Computed values

When CH4 adsorbed on the amorphous SiO2 surface carrying 4.1 OH per square nanometre (adsorbed without dissociation, 0.69/nm²) is calculated with RPBE-D3//r2SCAN+rVV10 (remark: the same calculation in r2SCAN+rVV10 missed its lab check; one small patch, and a learned potential made the glass; the surface is metastable, as it has a lower form), the adsorption energy (negative if bound) is -0.24 eV.
When CH4 adsorbed on fluorinated α-Al2O3(0001), with 15.3 bridging F per nm² (coverage 0.73 per nm², intact) is calculated with rev-vdW-DF2//r2SCAN+rVV10 (remark: not checked against measurements), the adsorption energy (negative if bound) is -0.10 eV.
When trisilylamine adsorbed on Si(100)-(2×1), with one Cl on each dimer atom (coverage 0.85 per nm², intact) is calculated with HSE06-D3//r2SCAN+rVV10 (remark: not checked against measurements), the adsorption energy (negative if bound) is -0.44 eV.
We ran RPBE-D3//r2SCAN+rVV10 on atomic N adsorbed on bare GaAs(110) (coverage 0.74 per nm²) (remark: the same calculation in r2SCAN+rVV10 missed its lab check; a bond of the surface opens) and found that its adsorption energy (negative if bound) is -3.27 eV and its adsorption energy relative to ½ N2 is 1.79 eV.